Simulation summary

crystal, symmetry, case, method, B_0 [GPa], experiment
Ti3GaN4 (titanium gallium nitride), Pm-3m, -, PBEsol, 267, -
BaPtSb2 (barium platinum antimonide), P2/m, -, HSE06, 48, -
Ca2MgNSb, P4/mmm, -, PBEsol, 68, -
Pb2CdSnTe4 (lead cadmium tin telluride), P2/m, -, SevenNet-0 (machine-learned potential), 38, -
intermetallic Hf4ZnGa, I422, -, PET-MAD-S 1.6 (machine-learned potential), 105, -
intermetallic BaPt2Cu3, P6/mmm, -, PBEsol, 118, -
La2Zn3Cd, P-6m2, -, PET-OMat-S (machine-learned potential), 48, -
intermetallic Ru3PdAl4, Pmmm, -, PBEsol, 208, -
YAuP (yttrium gold phosphide), P-6m2, -, HISS, 115, -
4H-silicon carbide, -, at 2.5 GPa, PBEsol, 232, "SiC (4H, P63mc) at ambient pressure: bulk modulus 220 GPa (300 K)"
ordered BaSe0.75Te0.25, Pmmm, -, MACE-MPA-0 (machine-learned potential), 36, -
In2MgGeN4, I-42m, -, PET-OMat-S (machine-learned potential), 129, -
ordered Ga0.4Al0.6As, C2, -, r2SCAN, 75, -
LiAlI4 (lithium tetraiodoaluminate), I-4, -, PBEsol, 6, -
Co4RuWSi4 (cobalt ruthenium tungsten silicide), Cmmm, -, PBEsol, 231, -
MgScTi, P3m1, -, HSE12, 65, -